Simulation summary

V6RhCo (Pm-3), Ni substituting for Co, 1 in 4 | r2SCAN | density of states within about 0.4 eV of the Fermi energy 0.947 states/eV per atom
pyrite-type RuO₂, Pd at the Ru position (PdRu), sublattice concentration 1/8 | r2SCAN | substitution energy E_sub 1.8 eV
ScBi2S4Br (C2/m), neutral S-on-Br antisite, 48-atom cell | DD-r2SCANH (remark: doubtful: differences from other cells or methods may come from unequal k-meshes, smearings or other settings) | largest local magnetic moment (spin contribution) 0.868 μB
MnCu2TeO6 (R3), neutral Mn-on-Te antisite, 40-atom cell | PBEsol (remark: doubtful) | avg. 1NN radial relaxation around the defect (+ outward, − inward) -0.170 angstrom | largest atomic shift in the host crystal 0.651 angstrom